First-principles data

## Zn$_{2}$MgP$_{2}$ [P$\bar{3}$m1], calculated at 300 K
DFT-r2SCAN results
cubic anharmonic force as a percentage of the harmonic force at classical thermal displacements: 24
four-phonon percentage of the total scattering rate of heat-carrying phonons: 10
percent of lattice heat conduction due to interband phonon tunneling: 7

## PrRh3C [Pm-3m]
DFT-HSE06 results
S (undoped, 300 K): -5 μV K⁻¹
S (undoped, 600 K): -8 μV K⁻¹
S (undoped, 900 K): -7 μV K⁻¹

## Ti$_{6}$O [P$\bar{3}$1c]
DFT-r2SCAN results
bulk resistivity at room temperature: 95 μΩ cm

## Mo$_{2}$Ta$_{2}$C$_{3}$ [C2/m]
DFT-r2SCAN results
dω/dP of the highest-frequency phonon: 3.2 cm-1/GPa
Grüneisen parameter of the highest-frequency mode: 1.08
smallest Gruneisen parameter of phonon modes at 50 cm-1 and above: -0.5
K$_{0}$: 237 GPa